compound  space group  case  functional  remark  axial ⁹¹Zr hyperfine coupling b (A∥ = a + 2b) [MHz]
m-zirconium dioxide  -  Al on the Zr site complexed with H in an interstitial position, charge -1, spin 1/2, about C1 symmetry, nucleus: Zr with 7 O at 2.08 to 2.41 Å, with the most spin  PBEsol on HSE06 geometries  hardly checked against measurements for such a metal; this charge is never the stable one; the orbital term is left out, and may be large; the isotropic part lacks core polarization  -8.13
HZO  Pc, #7  Al on the Hf site complexed with La on the Zr site, polar orthorhombic phase, Hf and Zr in alternate (001) planes, charge -1, spin 1/2, about C1 symmetry, nucleus: Zr with 7 O at 2.06 to 2.28 Å, 2.14 Å from the atom with the most spin  DD-PBE0 on HSE06 geometries  this charge is never the stable one; the isotropic part lacks core polarization  -0.34
m-hafnia  -  Zr on the Hf site complexed with Cu in an interstitial position, charge 0, spin 1/2, about C1 symmetry, nucleus: Zr with 7 O at 2.10 to 2.32 Å and 1 Cu at 2.55 Å, part of the defect and with the most spin  PBEsol on HSE06 geometries  hardly checked against measurements for such a metal; this charge is never the stable one; the orbital term is left out, and may be large; the isotropic part lacks core polarization  -12.0